| Crystal | Symmetry | Case | Functional | Remark | ω_max(Γ) [1/cm] |
|---|---|---|---|---|---|
| Pd₆In₂B | #225 | - | r²SCAN | without LO-TO splitting | 548 |
| WTiSi₄ | #129 | - | MACE-MPA-0 (machine-learned potential) | without LO-TO splitting | 401 |
| IrCo₅ | #123 | - | MACE-MPA-0 (machine-learned potential) | without LO-TO splitting | 225 |
| InMn4NiSe8 | F-43m | - | PET-OMat-S (machine-learned potential) | without LO-TO splitting | 239 |
| InIr₇ | #225 | - | PET-OMAD-S (machine-learned potential) | without LO-TO splitting | 232 |
| ZrCu₃NaSe₂S₂ | #35 | - | GGA-PBEsol | without LO-TO splitting | 441 |
| C₈H₁₈N₂Te₄ | #12 | - | r²SCAN+D3(BJ) | without LO-TO splitting | 3107 |
| FeZr₂As₂ | #194 | - | SevenNet-l3i5 (machine-learned potential) | doubtful: it relaxed to a cell whose proportions differ from the given one's by over 8%; without LO-TO splitting | 302 |
| MoCr4Zn | F-43m | - | PET-OMat-S (machine-learned potential) | without LO-TO splitting | 387 |
| Bi₂CuAgBa | #129 | - | PET-MAD-S 1.6 (machine-learned potential) | without LO-TO splitting | 161 |
| RuAg3Cu4 | P2/m | - | GGA-PBEsol | without LO-TO splitting | 255 |
| GaCu₂Sc₂ | #127 | - | PET-MAD-S 1.6 (machine-learned potential) | without LO-TO splitting | 264 |
| Al₄Ni₆Rh₃Ag₃ | #8 | - | MACE-MPA-0 (machine-learned potential) | without LO-TO splitting | 316 |
| HgZnSSe | R3m | -3% biaxial strain in the (0001) plane | PET-MAD-S 1.6+D3(BJ) (machine-learned potential) | without LO-TO splitting | 286 |
| RbAuSe | Cmcm | +2% biaxial strain in the (001) plane, other dimensions held | GGA-PBEsol | without LO-TO splitting | 234 |
| MgHg4Se2Te3 | I-4m2 | - | GGA-PBEsol | without LO-TO splitting | 270 |